Simulation summary

Formula, Space group, Case, Functional, Remark, Result
WTa2Ru5, No. 42, -, SG4, -, E_form -0.1 eV per atom
Zr2Sn3S5Se5, No. 8, "two-dimensional (2D) nanosheet, layer count 2", rVV10, -, DOS within ~0.2 eV of EF 0.170 states/eV per atom
BiSb2GaSe6, No. 8, "two-dimensional (2D) nanosheet, layer count 3", r2SCAN+rVV10, doubtful, electron affinity (EA) 5.1 eV
Fe6Co2PdNi3, No. 10, -, WC, -, DOS within ~0.4 eV of EF 0.946 states/eV per atom; DOS spin polarization near EF -42.45 %; largest local spin magnetic moment μ_spin 2.628 μ_B
VNi2Zn, No. 123, "Hg_Zn, on 1 of 8 sublattice sites", AM05, -, DOS within ~0.4 eV of EF 0.743 states/eV per atom
La3Si2C2, I4/mmm, "(100) surface, 9.5 Å film", vdW-DF3-opt1, -, DOS within ~0.2 eV of EF 0.787 states/eV per atom
NaRhSe2, No. 166, -, PET-OMat-S (machine-learned potential), -, cell volume per atom 21 Å3/atom
CuGeO3, -, two-dimensional (2D) nanosheet, GAM, -, VBM depth below vacuum 6.4 eV
In2Ga2STe5(010), No. 8, film 8.3 angstroms in thickness, PBEsol, -, electron affinity (EA) 4.1 eV
Au4Cu3In, No. 12, -, r2SCAN, -, a-axis length 5.950 angstrom; lattice parameter b 5.950 angstrom; unit-cell parameter c 7.702 angstrom
TaCo2Al5(100), No. 139, film 3.9 angstroms in thickness, PET-OMat-S (machine-learned potential), -, E_surf 2.0 J/m²
Ti8Co3Ni, No. 12, -, r2SCAN, -, total magnetic moment per atom 0.1 μ_B/atom
Ga2S3, -, sheet, HSE06, -, calculated width of the largest electronic gap close to EF 2.921 eV; calculated energy separation between the highest filled and lowest empty states 2.921 eV
Pt5AgZn6(010), No. 65, film 18.0 angstroms in thickness, r2SCAN, -, work function 4.8 eV
TaPd5Al4(101), No. 123, film 11.6 angstroms in thickness, vdW-DF2, -, DOS within ~0.2 eV of EF 0.548 states/eV per atom
Cs2TcF6, P-3m1, "neutral F vacancy, 27-atom cell", r2SCAN, -, DOS within ~0.4 eV of EF 0.944 states/eV per atom